amorphous SiO2 with 4.1 OH per nm², isopropoxodimethylaluminium adsorbed on a full inhibitor layer of (dimethylamino)trimethylsilane (bound by SiMe3(NMe2) + H* → SiC3H9* + C2H7N; 2.8 per nm²), 1.45 nm² cell, gas at 10 Pa by transition-state theory on rev-vdW-DF2//r²SCAN+rVV10 (remark: not checked against measurements; one patch of a glass that a learned potential made; the slab has a lower form; with estimated vibrations) => log10 of the equilibrium fractional coverage of the molecular (non-dissociated) precursor state at 250 °C, ignoring its reactions -9.3